Simulation summary

HfTi2 [P-6m2] | AM05 | volume per atom 18 Å3/atom
ordered Ge0.4Sn0.6 [#160], under biaxial strain of +4.5% in the (0001) plane, other dimensions fixed | PET-OMAD-S (machine-learned potential) | energy difference ΔE with respect to the unstrained lattice 37.69 meV atom⁻¹ | average in-plane stress (σ_xx + σ_yy)/2 (tensile > 0) 4.065 GPa